Computed values

r2SCAN+rVV10 run on trigonal Nb5VC6 (space group P-3m1) finished: volume per atom = 11 Å³/atom
r²SCAN run on cubic Ta2WIr (space group Fm-3m) finished: unscreened plasma energy averaged over polarisation directions = 5.353 eV, (ρλ)_avg over directions = 9.741 10⁻¹⁶ Ω m²
mBEEF run on rhombohedral Sn3S2SeTe3 (space group R3) (remark: doubtful: it includes the strain energy of another functional's geometry) finished: enthalpy of formation = -0.1 eV atom⁻¹
GGA-PBEsol run on tetragonal LaFeGe (space group I41md) (remark: not the ground state) finished: density of states within about 0.2 eV of the Fermi energy = 1.315 states/eV per atom, spin polarisation near the Fermi level = -49.58 %, G_H = 29.79 GPa, Young's modulus (Voigt–Reuss–Hill average) = 79.83 GPa, C11 = 126.6 GPa, C12 = 59.53 GPa
AM05 run on tetragonal V2Co3Al (space group P4/mmm) finished: magnetic moment = 0.6 μ_B/atom
r²SCAN run on ZrTiZn (space group I4mm) finished: enthalpy of formation = -0.2 eV atom⁻¹
HSE run on orthorhombic Y2TiIn2 (space group Immm) finished: calculated band-gap energy = 0.0 eV
GGA-PBEsol run on orthorhombic PdAuNiIn (space group Pmmm) finished: enthalpy of formation = -0.3 eV atom⁻¹
r2SCANh run on AcInTe2 (space group P21/m) finished: calculated E_g (direct) = 1.985 eV
PBEsol+D3 run on triclinic BaGa2SiSe6 (space group P1) finished: calculated band-gap energy = 2.2 eV; vs experiment: BaGa2SiSe6 (trigonal, R3): band gap 2.88 eV
HSE run on BaCaZnAg (space group Amm2) finished: calculated band-gap energy = 0.0 eV
LAK run on cubic mercury(II) telluride (space group F-43m), +2.4% isotropic strain within the (001) plane finished: energy relative to the unstrained structure = 4.439 meV/atom, ⟨σ_∥⟩ (tension positive) = 0.777 GPa
r²SCAN run on Sn2CSi (space group P-6m2) finished: density of states within about 0.2 eV of the Fermi energy = 0.128 states/eV per atom
MS0 run on ZrNbSn (space group I4/mmm), +3% biaxial strain in the (110) plane, other dimensions held finished: density of states within about 0.2 eV of the Fermi energy = 0.573 states/eV per atom, energy relative to the unstrained structure = 36.20 meV/atom, ⟨σ_∥⟩ (tension positive) = 8.920 GPa
PET-OMat-S (machine-learned potential) run on tetragonal Hf3Cu2Zn (space group P4/mmm) finished: bulk modulus B_0 = 119 GPa
GGA-PBEsol run on trigonal InAl5AsSb5 (space group P3m1) finished: bulk modulus B_0 = 54 GPa